DFT-HSE06 gives a neutral Ag vacancy in LaScAgGa (F-43m) (32-atom cell, from the pure elements) (remark: doubtful: it includes the strain energy of another functional's geometry) an energy of formation of 0.66 eV.